Computed values

RPBE//rev-vdW-DF2 gives SiBr₂_ads → SiBr_ads + Br_ads on silicon-terminated tetragonal WSi₂(112) a barrier height from the adsorbed reactant to the transition state of 0.17 eV and a transition-state level on the energy profile, with the gas-phase reactant as zero of -1.30 eV. optB88-vdW//rev-vdW-DF2 predicts that the reaction Ta((CH3)3CN)(CH3NCH2)(N(CH3)2)2* → Ta((CH3)3CN)(N(CH3)2)2* + CH3NCH2* on N-terminated ε-TaN(10-11) (remark: the same calculation in rev-vdW-DF2 missed its lab check) has a barrier height from the adsorbed reactant to the transition state of 0.26 eV. RPBE//rev-vdW-DF2 predicts that the reaction SiF2CH3* → CH3* + SiF2* on Ru/Si-terminated CsCl-type RuSi(110) has a barrier height from the adsorbed reactant to the transition state of 1.18 eV. optB88-vdW//rev-vdW-DF2 gives CH₃C(N)NC* dissociation into CH₃CN* and CN* on Ir(111) (remark: the same calculation in rev-vdW-DF2 missed its lab check) a barrier height from the adsorbed reactant to the transition state of 0.87 eV. RPBE//rev-vdW-DF2 predicts that the reaction Me-amd* → CH3NC(CH3)NCH2* + H* on Ru(10-11) (Me-amd: N,N'-dimethylacetamidinate) has a barrier height from the adsorbed reactant to the transition state of 0.79 eV. optB88-vdW//rev-vdW-DF2 gives the splitting of surface-bound SiIOC(CH₃)(CHC(CH₃)(O)) into surface-bound acac and SiI fragments on the CoSi₂(111) slab terminated by silicon (acac: acetylacetonate) (remark: the same calculation in rev-vdW-DF2 missed its lab check) a barrier height from the adsorbed reactant to the transition state of 1.28 eV. rev-vdW-DF2 gives surface decomposition of CH₃CH₂C* to CH₃CHC* + H* on the Si termination of NiSi₂(111) (remark: this method missed its lab check) a barrier height from the adsorbed reactant to the transition state of 0.83 eV. optB88-vdW//rev-vdW-DF2 predicts that B–H bond scission of BH* to B* + H* over Mo(111) (remark: the same calculation in rev-vdW-DF2 missed its lab check) has a barrier height from the adsorbed reactant to the transition state of 0.53 eV. RPBE//rev-vdW-DF2 predicts that the elementary step Ti(NH)Br₃* → TiNBr₃* + H* at the N/Ti-terminated (100) surface of TiN has a barrier height from the adsorbed reactant to the transition state of 1.63 eV. optB88-vdW//rev-vdW-DF2 gives SiClI_ads → SiI_ads + Cl_ads on silicon-terminated tetragonal MoSi₂(112) (remark: the same calculation in rev-vdW-DF2 missed its lab check) a barrier height from the adsorbed reactant to the transition state of 0.31 eV. optB88-vdW//rev-vdW-DF2 gives CH₂CHC(O)CHCCHC* dissociation into CH₂CHCO* and CHCCHC* on Rh(111) (remark: the same calculation in rev-vdW-DF2 missed its lab check) a barrier height from the adsorbed reactant to the transition state of 1.11 eV. RPBE//rev-vdW-DF2 predicts that surface decomposition of SiH₂Cl* to SiH₂* + Cl* on the Si termination of Mo₅Si₃(110) has a barrier height from the adsorbed reactant to the transition state of 0.91 eV. rev-vdW-DF2 gives the reaction C2H2* → CHC* + H* on Al/Rh-terminated RhAl(110) (remark: this method missed its lab check) a barrier height from the adsorbed reactant to the transition state of 1.49 eV and a transition-state level on the energy profile, with the gas-phase reactant as zero of -0.89 eV. optB88-vdW//rev-vdW-DF2 gives the surface reaction Ta(cyclo[CCHCHCHCH])(ads) → Ta(ads) + cyclo[CCHCHCHCH](ads) on Al₃Ta(110) (Al termination) (remark: the same calculation in rev-vdW-DF2 missed its lab check; only an estimate, as no saddle converged) a barrier height from the adsorbed reactant to the transition state of 2.44 eV. optB88-vdW//rev-vdW-DF2 gives CCHCHC* dissociation to 2 CHC* on the Si termination of NbSi₂(10-12) (remark: the same calculation in rev-vdW-DF2 missed its lab check) a barrier height from the adsorbed reactant to the transition state of 1.56 eV. rev-vdW-DF2 predicts that the reaction cyclo[CCHCHCHCHCH]* → CHCHCHCHCHC* on Al-terminated γ-TiAl(110) (remark: this method missed its lab check) has a barrier height from the adsorbed reactant to the transition state of 0.57 eV. RPBE//rev-vdW-DF2 gives dissociation of adsorbed Al(Me-amd)(C₂H₅)₂ into adsorbed Al(C₂H₅)₂ and adsorbed Me-amd on the Al/Ni-terminated (110) surface of NiAl (Me-amd: N,N'-dimethylacetamidinate) (remark: the reactant is unbound in this method, so this means little) a barrier height from the adsorbed reactant to the transition state of 0.32 eV. RPBE//rev-vdW-DF2 predicts that the reaction C2H5* → CH3CH* + H* on Ni(111) has a barrier height from the adsorbed reactant to the transition state of 0.48 eV. RPBE//rev-vdW-DF2 gives loss of one I atom from adsorbed SiBr₃I to the surface, forming SiBr₃* and I*, on Si-terminated TiSi₂ (C54) (111) (remark: the reactant is unbound in this method, so this means little) a barrier height from the adsorbed reactant to the transition state of 0.27 eV. optB88-vdW//rev-vdW-DF2 predicts that the reaction CH2CHCH* → CHCHCH* + H* on Si-terminated MnP-type RhSi(011) (axes b < a < c) (remark: the same calculation in rev-vdW-DF2 missed its lab check) has a barrier height from the adsorbed reactant to the transition state of 0.78 eV. optB88-vdW//rev-vdW-DF2 predicts that the reaction Al(acac)Cl* → Al(acac)* + Cl* on Al-terminated RuAl(100) (acac: acetylacetonate) (remark: the same calculation in rev-vdW-DF2 missed its lab check; the saddle has no imaginary mode on a rigid slab) has a barrier height from the adsorbed reactant to the transition state of 0.72 eV. optB88-vdW//rev-vdW-DF2 gives the reaction NiCp2* → Ni(cyclo[CCHCHCHCH])(Cp)* + H* on Ni/Si-terminated NiSi(111) precovered with 2.6 H per nm² (supercell area of 1.54 nm²) (remark: the same calculation in rev-vdW-DF2 missed its lab check on clean surfaces' barriers) a barrier height from the adsorbed reactant to the transition state of 1.00 eV and a TS energy shift, covered minus clean surface, gas-referenced of 0.36 eV. rev-vdW-DF2 predicts that the reaction CHOH* → HCO* + H* on Cu(111) (remark: this method missed its lab check) has a barrier height from the adsorbed reactant to the transition state of 0.66 eV. optB88-vdW//rev-vdW-DF2 predicts that the cyclo[CH(SiH)CHCHCHCH](a) → Cp(a) + SiH(a) step on a Mo₃Si(110) slab with Si termination (remark: the same calculation in rev-vdW-DF2 missed its lab check) has a barrier height from the adsorbed reactant to the transition state of 0.48 eV.